* CuSc2Si3 [Fmmm]: Meep, on r2SCAN ER of the wire-grid polarizer (WGP) at 193 nm 20.0 dB, transmittance of the wire-grid polariser at a wavelength of 193 nm 34 %
* GaN: Meep, on r2SCAN with the gap of HSE06 ER of the wire-grid polarizer (WGP) at 193 nm 12.2 dB, transmittance of the wire-grid polariser at a wavelength of 193 nm 28 %